{"formula": "α-cristobalite SiO2(101) with 4.9 single silanols per nm²", "case": "band of the torsion of OH bonded to Si (mixed with the symmetric N-C stretch of CH3 bonded to N; rock of CH3 bonded to N; one mode per cell) at the reacting site after the step O-H* + SiMe2(NMe2)2 → O-SiMe(NMe2)2* + CH4, 1.6 nm² cell", "xc": "rev-vdW-DF2", "remark": "such values missed their lab check in r2SCAN+rVV10; the product may have lower forms", "harmonic wavenumber [cm-1]": 986}